An ordered monolayer of the phosphonic acid C11H25O3P (R-PO(OH)2 → RPO3H* + ½ H2, R = undecyl) on bare (111)-oriented nickel surface (1-molecule cell, 3.21 molecules/nm²) was studied in BEEF-vdW on rev-vdW-DF2 geometries (remark: not checked against measurements; uncertain by about 0.2 μB), where its change in the ferromagnetic slab's spin magnetic moment on monolayer formation equals 0.2 μB per molecule.